First-principles data

compound; space group; case; method; ionization potential [eV]
AlAs; -; (10-10) film, about 14 Å thick, with P for the outermost As; PBE+D3(BJ); 5.69
In3GaP4; Cm, No. 8; (010) surface, film 10.2 angstroms in thickness; PBEsol; 5.22